1. β-Ga2O3 (C2/m), Fe on Ga's site next to N on O's site, charge +1, spin 5/2, on the Ga site with 6 O at a mean 2.00 Å and the O site with 3 Ga at a mean 1.87 Å, about Cs symmetry, nucleus: Fe with 5 O at 1.94 to 2.13 Å and 1 N at 2.09 Å, part of the defect and with the most spin: HSE (remark: transition-metal guests' couplings missed their lab check; the orbital term is left out, and may be large) isotropic ⁵⁷Fe hyperfine coupling a -20.4 MHz, axial ⁵⁷Fe hyperfine coupling b (A∥ = a + 2b) -0.27 MHz